| formula | symmetry | system | method | remark | formation energy [eV/atom] | observed |
|---|---|---|---|---|---|---|
| LaNi12Zn | Fm-3c | - | PBE | - | -0.10 | - |
| ordered In0.5Al0.5Bi | P3m1 | - | PBE+D3(BJ) | - | 0.13 | - |
| h-magnesium oxide | - | - | PBE | - | -2.69 | MgO (NaCl type, Fm-3m): formation enthalpy = -601.7 kJ/mol (298 K) |
| Sn2CdY | Amm2 | - | PBEsol | - | -0.33 | - |
| ordered TiS0.5Se0.75Te0.75 | P3m1 | - | LDA | doubtful: it includes the strain energy of another functional's geometry | -0.90 | - |
| alpha-cesium tin iodide | - | - | PBE | doubtful: it includes the strain energy of another functional's geometry | -1.07 | - |
| NaNSe2 | Imm2 | - | rSCAN | doubtful: it includes the strain energy of another functional's geometry | 0.16 | - |
| Al2In6N7P | Cm | - | PET-OMat-S (machine-learned potential) | - | -0.18 | - |
| ordered CuS0.5Se0.5 | P-6m2 | - | PBEsol | - | -0.09 | - |
| o-phosphorus pentoxide | - | - | r2SCAN | - | -2.16 | formation enthalpy = -3096 kJ/mol for P4O10, or -2.292 eV/atom (orthorhombic, 298 K) |
| ordered Al0.25In0.5Ga0.25As0.5P0.5 | Pmm2 | - | LDA | - | -0.32 | - |
| Au2Ga2S3Se | Pm | - | PBEsol | doubtful: it includes the strain energy of another functional's geometry | -0.21 | - |
| SrBeF4 | Pmmn | - | LDA | doubtful: it includes the strain energy of another functional's geometry | -3.76 | - |
| ordered Sn0.5Ge0.5S2 | - | nanosheet | MACE-MPA-0 (machine-learned potential) | - | -0.27 | - |
| InCuCs2Cl6 | Fm-3m | - | r2SCAN | - | -1.64 | - |
| Pb2BiNbO6 | Pmm2 | - | vdW-DF-cx | doubtful: it includes the strain energy of another functional's geometry | -1.76 | - |